DFT results

crystal  symmetry  system  method  carbon-13 contact hyperfine coupling [MHz]  ¹³C anisotropic hyperfine parameter b (A∥ = a + 2b) [MHz]  N↑ − N↓ in the atom's Voronoi cell [electrons]
4H-SiC  P63mc  Cr on Si's site, 4H polytype, charge 0, spin 1, on the quasi-cubic site of Si, about C3v symmetry, nucleus: C with 3 Si at 1.87 to 1.88 Å and 1 Cr at 1.94 Å, 1.94 Å from the atom with the most spin, mean of 3 alike  DD-PBE0 on HSE06 geometries  -19.3  -1.19  -0.053